{"compound": "YGaSe3", "space_group": "R3m", "system": "on the lattice of YInSe3", "method": "rev-vdW-DF2", "mean nearest-neighbour distance [Å]": 2.582, "mean Ga-site bond distance (CN = 4) [Å]": 2.535}
{"compound": "Sc2SiGeSe6", "space_group": "R3", "system": "-4.5% biaxial strain in the (0001) plane, other dimensions held", "method": "r2SCAN+D3(BJ)", "mean nearest-neighbour distance [Å]": 2.365, "minimum distance from Sc to its nearest neighbors [Å]": 2.676, "distance from Sc to its farthest first-shell neighbor [Å]": 2.710}
{"compound": "ordered Cd0.5Mg0.5Se", "space_group": "P4/mmm, No. 123", "system": "on the lattice of CdMgS2", "method": "DFT-r2SCAN", "mean nearest-neighbour distance [Å]": 2.674, "mean Se-site bond distance (CN = 6) [Å]": 2.675}
{"compound": "GaAl2P2Sb", "space_group": "Imm2, No. 44", "system": "on the lattice of GaAl2P2As", "method": "DFT-r2SCAN", "mean nearest-neighbour distance [Å]": 2.365, "mean Sb-site bond distance (CN = 4) [Å]": 2.531}
{"compound": "Pd2NiSn", "space_group": "Fm-3m, No. 225", "system": "on the lattice of Pd2AgSn", "method": "DFT-r2SCAN", "mean nearest-neighbour distance [Å]": 2.793, "mean Ni-site bond distance (CN = 8) [Å]": 2.793}
{"compound": "ordered Mg0.5Zn0.5Se0.75Te0.25", "space_group": "C2, No. 5", "system": "on the lattice of Cd2Zn2Se3Te", "method": "DFT-PBEsol", "mean nearest-neighbour distance [Å]": 2.523, "mean Mg-site bond distance (CN = 4) [Å]": 2.648}
{"compound": "MgMn2O3", "space_group": "Immm, No. 71", "system": "on the lattice of MgCu2O3", "method": "DFT-r2SCAN", "mean nearest-neighbour distance [Å]": 2.012, "mean Mn-site bond distance (CN = 4) [Å]": 2.113}
{"compound": "Mg2Cd4TeSSe4", "space_group": "C2/m", "system": "-2.25% biaxial strain in the (001) plane, other dimensions held", "method": "DFT-r2SCAN", "mean nearest-neighbour distance [Å]": 2.716, "minimum distance from Se to its nearest neighbors [Å]": 2.711, "distance from Se to its farthest first-shell neighbor [Å]": 2.862}